Calculated properties

Calculations on the (010) face of monoclinic Cs(NH₃)OH (P2₁/c, No. 14) (H termination above N and, on the other side, H termination above NH) with r2SCAN+rVV10 yield an averaged surface energy E_surf of 0.29 J m-2 and a mean tensile surface stress τ (in-plane average) of 0.2 N/m. With r2SCAN meta-GGA, we obtain for the (010) surface of KLiYF5 (P21/c) (ending in F over Li and, on the other side, ending in F over K, F, F and F) an averaged surface energy E_surf of 0.52 J m-2, an occupied surface-state energy relative to the VBM of 0.63 eV and a mean tensile surface stress τ (in-plane average) of 0.2 N/m. With r2SCAN meta-GGA, we obtain for the (112̄0) face of rhombohedral Mg₂InSbO₆ (R3, No. 146) (O termination above O and O and, on the other side, O termination above O, O and Mg₂InSb) an averaged surface energy E_surf of 1.69 J m-2, an occupied surface-state energy relative to the VBM of 0.97 eV, an energy of the lowest unoccupied surface state below the CBM of 0.17 eV and a mean tensile surface stress τ (in-plane average) of 1.6 N/m. With r2SCAN meta-GGA, we obtain for the (101̄1) face of hexagonal ordered Hf₀.₅Ti₀.₅As (P6₃mc, No. 186) (Ti termination above As and, on the other side, As termination above Ti and As) an averaged surface energy E_surf of 1.30 J m-2 and a mean tensile surface stress τ (in-plane average) of 0.8 N/m.